Simulation summary

formula; system; functional; remark; shortest nonbonded distance from adsorbate W to surface H [Å]; largest change in W-F bond length on adsorption [Å]
WF6 adsorbed on α-cristobalite SiO2(101) with 2.4 –OSi(CH3)3 and 2.4 –OH per nm²; non-dissociative adsorption, θ = 0.61 nm⁻²; r2SCAN+rVV10; one of several forms of this termination; 3.14; -0.007